{"formula": "electron-induced ion-pair dissociation of gaseous Ir(CO)2 into CO⁺ and Ir(CO)⁻", "xc": "ωB97M-V//ωB97X-D3(BJ)", "remark": "not checked against measurements; unsure, as CCSD(T) disagrees; includes a large, rough spin-orbit shift", "thermochemical threshold energy at 0 K [eV]": 15.29}
{"formula": "a single Ir adatom on bare GaN(10-10)", "xc": "transition-state theory on rev-vdW-DF2 with r2SCAN+rVV10's prefactor", "remark": "the same calculation in r2SCAN+rVV10 missed its lab check on barriers; assumes that the spin changes freely along the path", "rate per path of hopping in the easiest direction (25 °C) [s⁻¹]": 0.026, "rate per path of hopping in the easiest direction (100 °C) [s⁻¹]": 19, "rate per path of hopping in the easiest direction (250 °C) [s⁻¹]": 34000, "rate per path of hopping in the easiest direction (400 °C) [s⁻¹]": 2.2e+06}